DFT results

With PBE0-D3(BJ)//ωB97X-D3(BJ), we obtain for the gas-phase dissociative electron attachment e⁻ + AlCl3(NHMe2) → AlCl2(NHMe2) + Cl⁻ (remark: not checked against measurements) a thermochemical threshold energy at 0 K of 1.74 eV.
With r2SCAN+rVV10, we obtain for a 5-layer stack of BN in Ab Bc Cb Ac Cb stacking (stacking order: bottom → top, anions: uppercase) (remark: not checked against measurements) a valence band maximum relative to the vacuum above (at K) of -5.978 eV, a share of the valence band maximum on layer 1 from the bottom of 100 %, a share of the valence band maximum on layer 2 from the bottom of 0.00 %, a share of the valence band maximum on layer 3 from the bottom of 0.00 %, a share of the valence band maximum on layer 4 from the bottom of 0.00 % and a share of the valence band maximum on layer 5 from the bottom of 0.00 %.
Calculations on an In atom (with a share of the trapped electrons; neighbours O at 2.06, 2.06 and 2.09 Å; nearest metal In at 3.23 Å; 2.96 Å from the defect) at interstitial H (charge -1; as a hydroxyl; nearest metals In at 2.6 Å, In at 2.6 Å, In at 2.8 Å, In at 2.9 Å and In at 3.0 Å) in In2O3 with an amorphous structure with r2SCAN (remark: such values missed their lab check, which had only other elements; a learned potential made the glass; it may ionize in a larger cell; metals trap two of the electrons, and in HSE06 such forms are almost never as stable as charge +1; includes a lasting rearrangement of the glass) yield a quadrupole coupling C_Q of ¹¹⁵In of 249 MHz and a field-gradient asymmetry η of 0.59.
Calculations on the reaction HCl* → Cl* + H* on Si-terminated CoSi2(111) precovered with 8.1 Cl per nm² (simulation cell of 1.12 nm² in the surface plane) with harmonic transition-state theory on r2SCAN+rVV10//rev-vdW-DF2 (remark: the same calculation in rev-vdW-DF2 missed its lab check on clean surfaces' barriers; the surface itself rearranges; the barrier may be too high, as the path starts above the reactants' lowest state) yield a log10 of the forward rate constant in s⁻¹ (200 °C) of -8.1, a log10 of the forward rate constant in s⁻¹ (300 °C) of -4.8, a log10 of the forward rate constant in s⁻¹ (400 °C) of -2.6 and a log10 of the backward rate constant in s⁻¹ (300 °C, per site at unit coverages) of 1.4.
With a collision-limit estimate on r2SCAN-D4//PBE0-D3(BJ), we obtain for the gas-phase reaction Ti(NMe2)3(hfac) → Ti(NMe2)3 + hfac (hfac: hexafluoroacetylacetonato) (remark: not checked against measurements) a log10 of an upper bound on the high-pressure rate constant in s⁻¹ (200 °C) of -31.2, a log10 of an upper bound on the high-pressure rate constant in s⁻¹ (300 °C) of -22.0 and a log10 of an upper bound on the high-pressure rate constant in s⁻¹ (400 °C) of -15.5.
With PBEsol ΔSCF on r2SCAN+rVV10 geometries, we obtain for an N atom (bonded to 3 C and In) of intact adsorbed (3-dimethylaminopropyl)dimethylindium on clean a-InGaZnO4 slab (surface concentration Γ = 0.86 nm⁻²) (remark: not checked against measurements; one small patch, and a learned potential made the glass; partly dissociated, with a bond stretched by over 18%; at best metastable, as a reacted form is lower) a core-level N 1s binding-energy shift (relative to N bonded to 3 C and In in gaseous InMe2(dmp)) of 1.08 eV.
With PBEsol, we obtain for D022-Ga3Ti (r2SCAN-relaxed structure) a ballistic conductance per area (across the (001) plane) of 0.489 ×10¹⁵ S/m², a ballistic conductance per area (across the (100) plane) of 0.548 ×10¹⁵ S/m², a ballistic conductance per area (across the (110) plane) of 0.497 ×10¹⁵ S/m², a ballistic conductance per area (across the (101) plane) of 0.548 ×10¹⁵ S/m² and a ballistic conductance per area (across the (111) plane) of 0.502 ×10¹⁵ S/m².
With HSE06, we obtain for a complex of Mg at the Si position and the N vacancy in beta-Si3N4 (charge 0, spin 1/2, on the N site with 3 Si at a mean 1.73 Å, about Cs symmetry, nucleus: Si with 4 N at 1.72 to 1.76 Å, 4.75 Å from the atom with the most spin, mean of 2 alike) (remark: this charge is never the stable one; the isotropic part lacks core polarization) a principal ²⁹Si hyperfine value (smallest in size) of -6.21 MHz, a principal ²⁹Si hyperfine value (middle in size) of -6.34 MHz and a principal ²⁹Si hyperfine value (largest in size) of -7.60 MHz.
With r2SCAN+rVV10, we obtain for 3-atom copper cluster on the (111) surface of copper (prior to any reaction with the substrate) (remark: this method missed its lab check) an energy of the heaped or upright form less the flat-lying form of 1.18 eV.
With rev-vdW-DF2 on r2SCAN+rVV10 geometries, we obtain for the reaction B-N + H2O → B-OH + H-N of one molecule with one B-N bond in amorphous Si28B24N54C8H10 cell representing SiBCN with 8 at.% H (at one 1.46 Å bond selected for its low-energy transition state, attacked B coordinated to 2 N and 1 C, leaving N to 1 B and 2 Si at 109° and 114° to that bond) (remark: barely checked against measurements; the glass is a bond-switching model; this glass's gap and easiest reactions may be those of defects; probably about 0.2 eV too low, to judge by coupled cluster on molecules; the attacked bond doesn't fully break) a transition-state energy (relative to the free gas and the empty glass) of 0.06 eV and an activation barrier (from the molecule's lowest state beside the bond) of 0.77 eV.
Calculations on the initial uptake of bis(cyclopentadienyl)cobalt after the inhibitor butanethiol (100 Pa; a full layer wherever it stays) on bare Cu(111) versus amorphous SiO2 with 4.1 OH per nm² (precursor at 10 Pa) with transition-state theory on optB88-vdW//r2SCAN+rVV10 (no better than guessing on published processes) (remark: r2SCAN+rVV10 missed its lab check on sticking probabilities; first steps on ideal surfaces, not a film's selectivity; one patch of a glass that a learned potential made; the slab has a lower form; this approach missed its lab check on selectivity; uptake on Cu(111) is rough) yield a log10 of the uptake rate on Cu(111) over that on SiO2 (150 °C) of -27.8 and a log10 of the uptake rate on Cu(111) over that on SiO2 (250 °C) of -23.4.
With LDA, we obtain for the perovskite phase of LaAlO3 (C2/c film in (110) orientation, strained 0% along both in-plane directions) (remark: not checked against measurements; its symmetry isn't settled) a strain energy relative to the stress-free cell of 0.2 meV per formula unit and a mean in-plane stress (positive if tensile) of -0.4 GPa.
With r2SCAN, we obtain for vacancy-compensated Zn-doped Hf0.5Zr0.5O2 (monoclinic, P21/c) with 3.12% Zn on cation sites and 1.56% vacancies on O sites (in-plane lattice fixed to the polar phase's (001) plane at -2% biaxial strain, most stable orientation of this phase, one Zr16Hf15ZnO63 special quasirandom structure) (remark: not checked against measurements) a mean static permittivity (at fixed strain) of 17.9, a static permittivity normal to the film (at fixed strain, with its long axis along the film's normal and its twofold axis in the film's plane) of 15.6, a mean optical permittivity of 4.70, a lowest principal static permittivity (at fixed strain) of 15.1, a middle principal static permittivity (at fixed strain) of 19.0 and a highest principal static permittivity (at fixed strain) of 19.6.
With PBEsol on rescaled r2SCAN geometries, we obtain for a free-standing 0.5 nm thick (100) film of NbP in I41md (3 atomic layers, 300 K, current along [001]) (remark: not checked against measurements; functionals differ widely on its moments) a ballistic conductance per width of 1.43 G₀/nm, a ballistic conductance per cross-sectional area of 0.222 ×10¹⁵ S/m², a ratio to the bulk's ballistic conductance per area of 8.27, a ratio to the bulk's conductivity (at the same constant relaxation time) of 3.65 and a share of the ballistic conductance in the majority spin channel of 59 %.
Calculations on sulfur substituted for one ruthenium atom 4.2 Å beneath the CsCl-type RuSi(110) surface terminated by both ruthenium and silicon with r2SCAN+rVV10 on rescaled rev-vdW-DF2 geometries (remark: the same calculation in rev-vdW-DF2 missed its lab check on pure metals) yield a substitution energy (S taken from gaseous H2S minus H2, Ru returned to solid Ru) of 4.80 eV.
Calculations on a lone rhodium (Rh) atom on free-standing monolayer h-BN with a six-atom vacancy (one ring) singly H-terminated at each of 6 rim atoms (adatom at its adsorption site, supercell with 72 sheet atoms) with HSE06+rVV10 on r2SCAN+rVV10 geometries yield a highest filled level relative to the vacuum (on the atom's side) of -5.00 eV and a lowest empty level relative to the vacuum (on the atom's side) of -2.39 eV.
Calculations on a surface Mo atom (bonded to H and 10 Mo, and to N of the adsorbate; 0.1 Å above the adsorbate-free surface's top heavy atom) beside the adsorbed product of the step N2H4 → NHNH2* + H* (N2H4 dissociates at a bond to H) on clean Mo(110) surface (surface concentration Γ = 0.89 nm⁻²) with r2SCAN on r2SCAN+rVV10 geometries (remark: the product may have lower forms) yield a Bader charge of Mo (ground state) of 0.37 e and a Bader charge of Mo (with the core hole, counting its charge) of -0.07 e.
With r2SCAN, we obtain for a freestanding (110) thin film (t = 4.05 nm) of cubic NiAl intermetallic in Pm-3m (20-atomic-layer-thick film) (remark: this method missed its lab check on elements' work functions) a work function of 4.85 eV.
Calculations on the dissociation of adsorbed SiH3SiHSiH3 into adsorbed SiH3SiH and SiH3 on the Si-terminated (112) surface of tetragonal MoSi2 with r2SCAN+rVV10//rev-vdW-DF2 (remark: not checked against measurements) yield a reaction energy (each species adsorbed separately) of -0.60 eV.
With r2SCAN, we obtain for W at the Ge position in zinc-blende GeSi in F-43m (ordered host lattice, charge-neutral defect, N↑ − N↓ = 2) an on-site force constant of W (in any direction) of 16.5 eV/Å².
With r2SCAN, we obtain for an O atom (neighbours In at 2.14 Å (which has 6 O), Zn at 2.15 Å (5 O), In at 2.17 Å (6 O), In at 2.18 Å (4 O); 2.97 Å from the defect) at an O vacancy holding one H (charge 0; as H on metal; the missing O was bonded to 4 In; nearest metals In at 1.9 Å, In at 2.3 Å, Zn at 2.6 Å, In at 2.8 Å and In at 2.9 Å) in amorphous oxide with a metal composition of In:Ga:Zn = 10:1:1 (remark: not checked against measurements; a learned potential made the glass; it may ionize in a larger cell; this form is never the stable one in HSE06) an isotropic ¹⁷O hyperfine coupling of -44.4 MHz, a principal ¹⁷O hyperfine value (smallest in size) of -33.0 MHz, a principal ¹⁷O hyperfine value (middle in size) of -33.2 MHz and a principal ¹⁷O hyperfine value (largest in size) of -67.0 MHz.
With PBEsol (partly with r2SCAN force constants) + T-matrix and Boltzmann transport, we obtain for Ge on Ga's site in beta-Ga2O3 in C2/m (tetrahedral Ga site, charge +1, no free-carrier scattering, 1e20 defects/cm³, averaged over directions) (remark: the same calculation in r2SCAN missed its lab check on dopants that give free carriers; the defect's scattering is probably a little low) a lattice thermal conductivity at 200 K of 27.5 W/(m K), a lattice thermal conductivity at 400 K of 11.9 W/(m K) and a lattice thermal conductivity at 600 K of 7.73 W/(m K).
With PBE0-D3(BJ)//ωB97X-D3(BJ), we obtain for the gas-phase dissociative electron attachment e⁻ + SnH2(NCMe) → SnH2⁻ + MeCN (NCMe: acetonitrile) (remark: not checked against measurements) a thermochemical threshold energy at 0 K of -0.60 eV.
With r2SCAN+rVV10, we obtain for P21/c ZrO2 containing clusters of neighboring substitutional Ce atoms at an overall cation fraction of 12.5% (Zr28Ce4O64 cell at its equilibrium lattice parameters) an effective coordination number of Ce of 6.7, a mean bond length of Ce of 2.256 Å, an effective coordination number of Zr of 6.7, a mean bond length of Zr of 2.148 Å, an effective coordination number of O of 3.4 and a mean bond length of O of 2.159 Å.
With ωB97M-V//ωB97X-D3(BJ), we obtain for the gas-phase ion-pair formation e⁻ + SnH2F2 → SnHF2⁺ + H⁻ + e⁻ (remark: not checked against measurements) a thermochemical threshold energy at 0 K of 11.24 eV.
With r2SCAN+rVV10//rev-vdW-DF2, we obtain for the reaction RhCp(CO)* → Rh(Cp)* + CO* on Rh(211) (remark: this method puts whole depositions too far uphill; the slab's lower magnetic state isn't used) a reaction energy (each species adsorbed separately) of -0.14 eV.
With r2SCAN+rVV10, we obtain for the reaction Si-O + HF → Si-F + H-O of one molecule with one Si-O bond in amorphous SiO2 of ordinary density, built by bond switching (at one 1.61 Å bond picked as typical, with the attacked Si bonded to 4 O, and the leaving O to 2 Si at an angle of 141° to the bond) (remark: the glass is a bond-switching model) a zero-point correction to the energy of the molecule beside the bond before it reacts (relative to the free gas and the empty glass) of 0.07 eV and a zero-point correction to the reaction energy (from the free gas and the empty glass) of 0.10 eV.
With r2SCAN, we obtain for an O atom (bonded to 4 In; 2.94 Å from the defect) (the lower in coupling of 2 such) at interstitial H (charge +1; as a hydroxyl; nearest metals In at 2.5 Å, In at 2.6 Å, In at 2.8 Å, Ga at 3.1 Å and In at 3.1 Å) in amorphous oxide with a metal composition of In:Ga:Zn = 4:1:1 (remark: such values missed their lab check; a learned potential made the glass; the sign means little, as η is near 1) a quadrupole coupling C_Q of ¹⁷O of -2.52 MHz and a field-gradient asymmetry η of 0.99.
With ωB97M-V//ωB97X-D3(BJ), we obtain for the gas-phase reaction RuO4 + SiF(OH)(OSiH3)2 → RuO3(OSiF(OSiH3)2)(OH) (second reactant: a molecular model of a silanol beside a fluoride; surface modeled: silica) (remark: not checked against measurements; a species has a lower, rearranged form) a reaction enthalpy at 298 K of 100.4 kJ/mol, a Gibbs energy of reaction at 100 °C and 1 bar of 168.7 kJ/mol, a Gibbs energy of reaction at 200 °C and 1 bar of 187.6 kJ/mol, a Gibbs energy of reaction at 300 °C and 1 bar of 206.4 kJ/mol and a Gibbs energy of reaction at 400 °C and 1 bar of 225.2 kJ/mol.
With LAK on r2SCAN geometries, we obtain for a Zn atom (neighbours O at 1.92, 1.93, 1.93 and 1.99 Å; nearest metal Zn at 3.12 Å; 2.47 Å from the defect) at interstitial H (charge +1; as a hydroxyl; nearest metals Zn at 2.5 Å, Zn at 2.5 Å, Zn at 2.5 Å, Zn at 2.6 Å and Zn at 2.7 Å) in amorphous In-Zn oxide (In:Zn = 1:5) (remark: such values missed their lab check; a learned potential made the glass) a quadrupole coupling C_Q of ⁶⁷Zn of -11.5 MHz and a field-gradient asymmetry η of 0.56.
With PBEsol ΔSCF on HSE06 geometries, we obtain for an O atom (bonded to 1 H at 0.97 Å and 2 Al at 1.83 to 1.91 Å; bonded to the added H; 2.6 Å into the amorphous Al2O3 from the interface) at an O vacancy with added 2 H (charge +2; 1.2 Å into the amorphous Al2O3 from the interface) in a stack of amorphous InGaZn4O7 with an amorphous Al2O3 overlayer (remark: atoms' shifts narrowly missed their lab check; one small model of the interface; includes a wider rearrangement of the stack; includes this model's interface dipole) a core-level O 1s binding-energy shift (relative to the mean line inside the amorphous InGaZn4O7 without the defect) of 2.32 eV, an initial-state part of the O 1s shift (relative to the mean line inside the amorphous InGaZn4O7 without the defect) of 0.63 eV and a final-state (screening) part of the O 1s shift (relative to the mean line inside the amorphous InGaZn4O7 without the defect) of 1.69 eV.
With r2SCAN+rVV10, we obtain for a top Y atom (originally bonded to 5 O) carrying 3 Cl and 1 PMe3 (the surface has 3 H on its O atoms) on clean bixbyite Y2O3(111) (lateral cell area of 1.94 nm²) (remark: a state may be metastable) a Bader charge of the Y atom of 2.16 e, a total Bader charge of the ligands of -2.39 e, an outward displacement of the Y atom of 0.83 Å, a length of the Y atom's shortest bond to the surface of 2.15 Å and a number of the Y atom's remaining bonds to the surface of 3.